First-principles data

We ran r2SCAN on cleavage along the (100) plane of orthorhombic Si₂N₂O [Cmc2₁, #36] (sinoite structure, axes c < b < a, a cut that shares one atomic plane's atoms between the two sides, with O outermost on both sides) (remark: not checked against measurements; may depend on the slab's thickness; the clean faces are a reconstruction, which may need heat to form; the slab may have begun to change phase, so it may depend on the thickness) and found that its relaxed work of separation (both faces together, in the 1×1 cell) is 4.54 J/m².

We ran r²SCAN+rVV10 on r²SCAN geometries on cleavage on the (10-10) plane of Pd2Si [P-62m] (Fe2P-type structure, cut between atomic planes 1.49 Å apart, with Pd and Si outermost on one side and Pd on the other) (remark: not checked against measurements; may depend on the slab's thickness; the slab may have begun to change phase, so it may depend on the thickness) and found that its relaxed work of separation (both faces together, in the 1×1 cell) is 3.71 J/m².

When cleavage on the (100) plane of Ge [Fd-3m] (cut between atomic planes 1.42 Å apart) is calculated with r2SCAN (remark: not checked against measurements), the relaxed work of separation (both faces together, in the 1×1 cell) is 3.22 J/m², the rigid work of separation (both faces together, unrelaxed) is 3.44 J/m², the peak traction (in rigid separation) is 24.3 GPa, the opening at the peak traction is 0.6 Å and the rigid work of separation per broken bond is 1.73 eV.

When cleavage along the (101̄0) plane of trigonal SiO₂ [P3₁21, #152] (α-quartz structure, a corrugated cut whose sides interlock by 1.15 Å, with O outermost on both sides, reconstructed in a cell of 7.31 × 7.31 Å at 96°) is calculated with r²SCAN+rVV10 on r²SCAN geometries (remark: not checked against measurements; the slab may have begun to change phase, so it may depend on the thickness; may depend on the slab's thickness), the relaxed work of separation (both faces together, for the lowest structure found in r2SCAN) is 2.06 J/m².

When cleavage on the (11-20) plane of TaN [P-62m] (ε-phase structure, cut between atomic planes 1.58 Å apart, with N outermost on one side and Ta on the other) is calculated with PBEsol on rescaled r²SCAN geometries (remark: not checked against measurements; may be of another magnetic state; may depend on the slab's thickness; the clean faces are a reconstruction, which may need heat to form), the relaxed work of separation (both faces together, in the 1×1 cell) is 5.01 J/m².

We ran RPBE on rescaled r²SCAN geometries on (111) cleavage through a layer of substitutional Zn on Ir sites in cubic Ir [Fm3̄m, #225] (3.91 Zn per nm² or 1 per 4 primitive cells of the plane, neutral cell, cut between atomic planes 2.22 Å apart) (remark: not checked against measurements) and found that its relaxed work of separation (both faces together) is 3.95 J/m².

We ran r²SCAN+rVV10 on cleavage on the (0001) plane of Bi2Te3 [R-3m] (tetradymite structure, cut between atomic planes 2.97 Å apart, with Te outermost on both sides) (remark: not checked against measurements) and found that its relaxed work of separation (both faces together, in the 1×1 cell) is 0.298 J/m², its rigid work of separation (both faces together, unrelaxed) is 0.299 J/m², its peak traction (in rigid separation) is 1.21 GPa and its opening at the peak traction is 0.88 Å.